Simulation summary

interstitial H in amorphous InGaZnO4 (cooled at 270 K/ps) (charge -1, as a hydroxyl whose O is bonded to Ga at 1.87 Å, Zn at 2.09 Å, Ga at 2.29 Å, with the next O 1.81 Å from H) was studied in r2SCAN (remark: a learned potential made the glass; this method's wavenumbers just missed their lab check), where its O-H stretching frequency in the harmonic approximation equals 3430 cm^-1, its O-H bond length equals 0.980 Å and its H Bader charge equals 0.59 e.

A Ga atom (neighbours O at 1.83, 1.86, 1.87 and 1.88 Å; nearest metal In at 2.96 Å) in non-crystalline In–Ga–Zn oxide with [In]:[Ga]:[Zn] = 1:1:4 (non-defective cell, melt-quench realization 4) was studied in r2SCAN (remark: not checked against measurements; a learned potential made the glass), where its Ga 1s binding energy shift without final-state effects, relative to the Ga average in the defect-free film equals -0.23 eV.